DFT results

When Mg2Co3Ga (R-3m) (-2% biaxial strain in the (0001) plane) is calculated with PBEsol, the density of states within about 0.2 eV of the Fermi level is 0.826 states/eV per atom, the spin polarisation near the Fermi level is -46.99 %, the largest spin moment on one atom is 1.294 μB, the energy relative to the unstrained cell is 9.352 meV/atom and the mean in-plane stress, positive in tension is -5.966 GPa. When Zr2S3Te (#156) (on the lattice of Pt2S3Te) is calculated with HSE06+D3(BJ) (remark: doubtful: it relaxed to a cell whose proportions differ from the given one's by over 8%), the density of states within about 0.2 eV of the Fermi level is 0.169 states/eV per atom. When D019 Mg3Y (#194) is calculated with LDA, the density of states within about 0.2 eV of the Fermi level is 0.856 states/eV per atom. When YCuGe (#186) is calculated with r²SCAN (remark: doubtful), the density of states within about 0.2 eV of the Fermi level is 0.343 states/eV per atom, the shear modulus (Hill average) is 61.17 GPa, the Young's modulus (Hill average) is 151.4 GPa, the elastic constant C11 is 212.3 GPa, the elastic constant C12 is 58.47 GPa and the elastic constant C13 is 60.95 GPa. We ran r²SCAN on Al3Cu2Ca (#191) and found that its density of states within about 0.2 eV of the Fermi level is 0.253 states/eV per atom, its Drude plasma energy (mean over directions) is 5.541 eV, its Drude plasma energy (in the basal plane) is 5.531 eV, its Drude plasma energy (along c) is 5.562 eV, its resistivity times mean free path, ρλ (mean over directions) is 14.66 10⁻¹⁶ Ω m² and its resistivity times mean free path, ρλ (in the basal plane) is 14.50 10⁻¹⁶ Ω m². When In2Mg (#15) is calculated with PBEsol, the density of states within about 0.2 eV of the Fermi level is 0.437 states/eV per atom, the Drude plasma energy (mean over directions) is 7.750 eV and the resistivity times mean free path, ρλ (mean over directions) is 9.596 10⁻¹⁶ Ω m². We ran LDA on CuSrAsF (#129) (+2.25% shear strain between [100] and [001]) and found that its density of states within about 0.2 eV of the Fermi level is 0.379 states/eV per atom. When AlAgAuY (#216) is calculated with PBEsol, the density of states within about 0.2 eV of the Fermi level is 0.383 states/eV per atom, the mean Fermi velocity is 6.886 10⁵ m/s, the shear modulus (Hill average) is 13.26 GPa, the Young's modulus (Hill average) is 38.18 GPa, the elastic constant C11 is 126.4 GPa and the elastic constant C12 is 95.05 GPa.